L12 MnNi3 in Pm-3m, Al substituting for Ni, 16.7% Al | PBE | density of states within about 0.4 eV of the Fermi energy 0.628 states/eV per atom | spin polarization near E_F 4.10 % | net magnetic moment of the simulation cell (spin only) 9.171 μB | maximum spin magnetic moment on a single atom 3.216 μB
CNZr2 in R-3m, neutral nitrogen vacancy (V(N)), 28-atom cell | PBEsol | mean outward NN displacement Δr around the defect 0.070 Å | max. displacement of host atoms 0.073 Å
HfSiC2 in R3m, (11-20) surface, 6.6 Å film | HSE06@PBE | calculated direct gap E_g,dir 1.697 eV
intermetallic CoPdNi2(010) surface in C2/m, 7.8 Å film | EAM (force field) | surface energy per unit area 1.92 J/m²